Simulation summary

KLiI2 (P4/mmm) | rSCAN (remark: doubtful: it includes the strain energy of another functional's geometry) | energy of mixing from KI and LiI in the Fm-3m structure: 93.01 meV/atom